DFT results

crystal; symmetry; theory; intensity reflection coefficient at 450 nm [%]; intensity reflection coefficient at 550 nm [%]; intensity reflection coefficient at 633 nm [%]; intensity reflection coefficient at 650 nm [%]
platinum scandium sulfide (PtSc6S4); Cmcm; r²SCAN; 31; 46; 54; 55
Heusler GaNi2Sc; -; r²SCAN; 39; 49; 49; 48
magnesium manganese carbide (MgMn2C); P6_3/mmc; r²SCAN; 44; 45; 51; 51
Rh3Zn5 intermetallic; I4/mmm; r²SCAN; 50; 56; 59; 60
barium strontium silver germanide (BaSrAgGe); F-43m; r²SCAN; 61; 46; 42; 44
Sc4GeC2S; P-6m2; r²SCAN; 37; 45; 46; 46
yttrium iridium palladium boride (YIr2PdB); P4/mmm; r²SCAN; 50; 53; 51; 50
LaNiCu4 intermetallic; P-6m2; r²SCAN; 49; 60; 63; 63
Sc5SiSe5; C2/m; r²SCAN; 33; 32; 31; 31
strontium lanthanum yttrium telluride (SrLa4Y3Te8); R-3m; r2SCAN+rVV10; 14; 13; 29; 31
scandium iron ruthenium silicide (ScFeRuSi2); I-4m2; r²SCAN; 48; 52; 53; 54
Sc3ZrIr4; R-3m; r²SCAN; 34; 44; 57; 59
Pt3Cu5 intermetallic; Cmmm; r²SCAN; 56; 63; 63; 63
MgPd2Al5 intermetallic; Immm; r²SCAN; 63; 61; 61; 61
calcium zinc phosphide (Ca3Zn4P2); P-62m; r²SCAN; 50; 49; 55; 55
Y6Ge3AsS2; C2/m; r²SCAN; 32; 32; 35; 36